Calculated properties

Compound & Space group & Method & Superconducting transition temperature from isotropic Eliashberg theory [K] & measured \\
\hline
LiRh6P4 & P-6m2 & isotropic Eliashberg theory in PBEsol & 0.7 & - \\
CaRh6SiP3 & P-6m2 & isotropic Eliashberg theory in PBEsol & 0.1 & - \\
TaGa3 & I4/mmm & isotropic Eliashberg theory in PBEsol & 0.0 & - \\
YCuPb & P63mc & isotropic Eliashberg theory in PBEsol & 0.0 & - \\
Ba5SrPtHg2 & I4mm & isotropic Eliashberg theory in PBEsol & 0.0 & - \\
Ac2Cu & I4/mmm & isotropic Eliashberg theory in PBEsol & 4.7 & - \\
ErNb3C4 & R-3m & isotropic Eliashberg theory in PBEsol & 18.1 & - \\
PdBi & P63/mmc & isotropic Eliashberg theory in PBEsol & 0.4 & PdBi (α, P21): superconducting temperature 3.7 K (single crystal, tunnel diode oscillator) \\
CaLaSi4 & I-4m2 & isotropic Eliashberg theory in PBEsol & 1.0 & - \\
SrZn2Al2 & I4/mmm & isotropic Eliashberg theory in r²SCAN & 0.0 & - \\
PdTeSe & P213 & isotropic Eliashberg theory in PBEsol & 3.7 & - \\
Sr2RhH6 & Fm-3m & isotropic Eliashberg theory in r²SCAN & 0.0 & - \\
Zr2NbIn & P4/mmm & isotropic Eliashberg theory in PBEsol & 4.4 & - \\
CaYIr4 & F-43m & isotropic Eliashberg theory in PBEsol & 10.7 & - \\
Ra2CuZn & R3m & isotropic Eliashberg theory in PBEsol & 0.0 & - \\